Calculated properties

Within r²SCAN on HSE06 geometries, a Si vacancy defect paired with a substitutional F impurity at the C site in 4H-SiC (P6$_3$mc) (4H polytype, charge +1, spin 1, on the hexagonal site of Si and the quasi-cubic site of C, about Cs symmetry, nucleus: Si with 4 C at 1.83 to 1.91 Å, 1.83 Å from the atom with the most spin, mean of 2 alike, the higher in isotropic coupling's size of 2 such) is found to have a net spin on the atom (in its Voronoi cell) of 0.001 electrons.

Within HSE06 hybrid DFT, Cu in an interstitial position paired with a Zn substitutional in diamond cubic Si (charge +1, spin 1, about C3v symmetry, nucleus: Si with 4 Si at 2.35 Å, 3.83 Å from the atom with the most spin, mean of 3 alike) (remark: the ground state is unsure; probably depends on the cell's size) is found to have a net spin on the atom (in its Voronoi cell) of 0.032 electrons, a net s spin on the atom (in its PAW sphere) of 0.001 electrons, a net p spin on the atom (in its PAW sphere) of 0.015 electrons and a net d spin on the atom (in its PAW sphere) of 0.001 electrons.

Within HSE06 hybrid DFT, a substitutional Ge impurity at the Si site in beta-Si$_3$N$_4$ (P6$_3$/m) (charge -1, spin 1/2, about Cs symmetry, nucleus: Si with 4 N at 1.73 to 1.74 Å, 4.51 Å from the atom with the most spin) (remark: this charge is never the stable one) is found to have a net spin on the atom (in its Voronoi cell) of 0.005 electrons, a net s spin on the atom (in its PAW sphere) of 0.002 electrons and a net p spin on the atom (in its PAW sphere) of 0.002 electrons.

Within r²SCAN on HSE06 geometries, a native O interstitial paired with H in an interstitial position in m-HfO$_2$ (charge 0, spin 1/2, about C1 symmetry, nucleus: Hf with 8 O at 2.09 to 2.38 Å, 2.19 Å from the atom with the most spin) (remark: this charge is never the stable one) is found to have a net spin on the atom (in its Voronoi cell) of -0.008 electrons.

Within HSE06 hybrid DFT, interstitial H next to interstitial O in alpha-quartz SiO2 (P3221) (charge 0, spin 1/2, about C1 symmetry, nucleus: Si with 4 O at 1.59 to 1.63 Å, 3.14 Å from the atom with the most spin) is found to have a net spin on the atom (in its Voronoi cell) of 0.001 electrons and a net d spin on the atom (in its PAW sphere) of 0.001 electrons.